DFT results

compound & space group & system & method & remark & result \\
\hline
Li2BaMg2Si2 & #166 & Cd(Li) defect, sublattice concentration 1/14 & DFT-r2SCAN & - & electronic DOS in a window of about ±0.4 eV centered on the Fermi energy 0.137 states/eV per atom \\
TiSnS2Se2 & #44 & - & r²SCAN+rVV10 & - & electronic DOS in a window of about ±0.4 eV centered on the Fermi energy 0.186 states/eV per atom \\
Pb6CdSnS8 & #10 & Sn(i)^{×} defect, supercell size: 32 atoms, reference: pure elements & DFT-HSE06 & doubtful: it includes the strain energy of another functional's geometry & formation energy 2.77 eV \\
K2Mo3As3 & #187 & Ge(As) defect (site 1 of 2), sublattice concentration 1/12 & r²SCAN+D3(BJ) & - & electronic DOS in a window of about ±0.4 eV centered on the Fermi energy 0.482 states/eV per atom \\
Lu2TlF7 & Cmmm & (100) surface, 10.3 Å film & HISS & - & calculated direct band gap 7.097 eV \\
K4InBr5 & I4/m & - & MACE-MPA-0 (machine-learned potential) & - & c44 4.21 GPa; isotropic Poisson ratio (VRH) 0.309; vL (polycrystal) 2.836 km s⁻¹; shear sound speed (polycrystalline) 1.490 km s⁻¹; Debye temperature from elastic constants 147.7 K \\
In8Te3Se4S & #156 & Vac(Se)^{×} defect (site 4 of 4), supercell size: 48 atoms, reference: pure elements & MACE-MPA-0 (machine-learned potential) & doubtful: it includes the strain energy of another functional's geometry & formation energy 2.05 eV \\
Cs2AgCoI4Cl2 & #12 & - & DFT-PBEsol & - & volume per atom 34.4 A^3/atom \\
PdCuAl2 & #225 & (110) surface, 12.7 Å thick layer & MACE-MPA-0 (machine-learned potential) & - & E_surf 1.02 J m⁻² \\
CsHg2GaSe4 & #23 & (001) surface, 9.1 Å thick layer & DFT-HSE06 & - & average nearest-neighbour interatomic distance 2.604 Å; geometric slab thickness excluding atomic radii 7.985 Å; shortest interatomic distance 2.430 Å \\
TaW3S6Se2 & #25 & Cl(Se) defect, sublattice concentration 1/4 & DFT (LDA) & doubtful: it includes the strain energy of another functional's geometry & substitution energy -1.14 eV \\
Ga6NP4As & #146 & - & r²SCAN+D3(BJ)-ATM & - & CBM effective mass 0.12 m_0 \\
BaAu2Sn & #166 & Cd(Au) defect, sublattice concentration 1/16 & DFT-r2SCAN & - & a-axis length 4.795 Å; c-axis lattice parameter 16.97 Å; average distance from the dopant site to its 10 nearest neighbors 3.230 Å; lattice volume change on a per-atom basis 0.770 % \\
Nb3GaC2 & P63/mmc & Zr substituting for Nb (3-fold site), 1 in 24 & DFT-PBEsol & - & electronic DOS in a window of about ±0.4 eV centered on the Fermi energy 0.317 states/eV per atom \\
Cu5Sn & #216 & Vac(Cu)^{×} defect (16-fold site), periodic cell with 24 atoms & DFT (LDA) & - & electronic DOS in a window of about ±0.4 eV centered on the Fermi energy 0.399 states/eV per atom \\
chalcopyrite AgInSe2 & I-42d & Hg substituting for In, 1 in 10 & DFT-PBEsol & - & substitution energy 1.32 eV \\
L12 Ni3Sn & Pm-3m & Fe substituting for Ni, 1 in 24 & DFT-PBEsol & - & a-axis length 3.683 Å; average distance from the dopant site to its 12 nearest neighbors 2.608 Å; lattice volume change on a per-atom basis 0.395 % \\
Pt2SSe & #115 & Vac(S)^{×} defect, periodic cell with 32 atoms & DFT-r2SCAN & - & average outward displacement of the defect's nearest neighbors -0.091 Å; greatest distance moved by any host atom 0.096 Å \\
In2AsBi & #122 & (110) surface, 6.9 Å thick layer & sX-LDA & - & calculated direct band gap 0.567 eV \\
WMoSi2 & #99 & - & MS-PBEl & - & electronic DOS in a window of about ±0.2 eV centered on the Fermi energy 0.304 states/eV per atom; mean magnitude of the group velocity on the Fermi surface 4.367 10⁵ m/s \\
LiBa3Ta2O9 & #164 & Nb(Ta) defect, sublattice concentration 1/6 & DFT-PBEsol & - & electronic DOS in a window of about ±0.4 eV centered on the Fermi energy 0.647 states/eV per atom \\
LaYO3 & P-6m2 & - & WC & - & calculated width of the largest electronic gap close to EF 1.781 eV; calculated E_gap (HOMO-LUMO) 1.781 eV \\
MgPd2Ga & #123 & - & OFR2 & - & electronic DOS in a window of about ±0.4 eV centered on the Fermi energy 0.400 states/eV per atom \\
BaYZn2Ge2 & #164 & - & DFT-r2SCAN & - & calculated electronic band gap 0.00 eV \\
IrRhCuSi & F-43m & Li substituting for Cu, 1 in 8 & DFT-r2SCAN & - & electronic DOS in a window of about ±0.4 eV centered on the Fermi energy 0.370 states/eV per atom \\
BaSr2Mg & #12 & - & DFT-PBEsol & - & electronic DOS in a window of about ±0.4 eV centered on the Fermi energy 1.180 states/eV per atom \\
NiCo3B2 & #42 & - & DFT-PBEsol & - & electronic DOS in a window of about ±0.4 eV centered on the Fermi energy 1.099 states/eV per atom; spin polarisation of the electronic states near the Fermi level -40.47 %; largest local magnetic moment (spin contribution) 0.767 Bohr magnetons \\
LiZnCl3 & C2/m & neutral Zn vacancy, 30-atom cell, from the pure elements & MACE-MPA-0+D3(BJ) (machine-learned potential) & - & formation energy 5.12 eV \\
Co2NiAgAl4 & #12 & - & BLYP & - & electronic DOS in a window of about ±0.4 eV centered on the Fermi energy 0.470 states/eV per atom \\
InGa3AsSb3 & Cm & (010) surface, 5.5 Å film & DFT-HSE06 & doubtful & electron work function 4.50 eV \\
GeSi6 & #166 & Sn(Ge) defect, sublattice concentration 1/8 & DD-r²SCANH & - & calculated width of the largest electronic gap close to EF 1.034 eV; calculated E_gap (HOMO-LUMO) 1.034 eV \\
LaZrCu & #63 & - & vdW-DF & - & electronic DOS in a window of about ±0.2 eV centered on the Fermi energy 1.015 states/eV per atom \\